Calculated properties

rev-vdW-DF2 predicts that triclinic Ag2Al3Cu2 (space group #1) (remark: doubtful: it includes the strain energy of another functional's geometry) has an energy of mixing from Ag4Al3 and Cu4Al3 in the R3 structure of 23.05 meV/atom. rev-vdW-DF2 gives CuAg3Al3 (space group R3) (remark: doubtful: it includes the strain energy of another functional's geometry) an energy of mixing from Ag4Al3 and Cu4Al3 in the R3 structure of 14.97 meV/atom.